Calculated properties

Task: estimate the r²SCAN result for Ti2La2O5Se2 (space group C2/m).
Answer: shear modulus 37.8 GPa, Young's modulus 97.6 GPa, Poisson ratio 0.29, density 5.36 g/cm³, hydrostatic bulk modulus 76.9 GPa and universal anisotropy index 2.7

Task: estimate the r²SCAN result for Pt3IrY2Ge4 (space group P-4m2).
Answer: shear modulus 48.6 GPa, Young's modulus 132 GPa, Poisson ratio 0.36, density 11.4 g/cm³, hydrostatic bulk modulus 156 GPa and universal anisotropy index 0.50

Task: estimate the r²SCAN result for ZrRu2Si (space group Fm-3m).
Answer: shear modulus 113 GPa, Young's modulus 292 GPa, Poisson ratio 0.29, density 9.06 g/cm³, hydrostatic bulk modulus 236 GPa and universal anisotropy index 0.19

Task: estimate the r²SCAN result for Ni4SmSi (space group Cmmm).
Answer: shear modulus 72.4 GPa, Young's modulus 189 GPa, Poisson ratio 0.31, density 8.42 g/cm³, hydrostatic bulk modulus 163 GPa and universal anisotropy index 0.20